SnGe11 [P3m1] by PET-OMAD-S (machine-learned potential) → E_form 0.0 eV atom⁻¹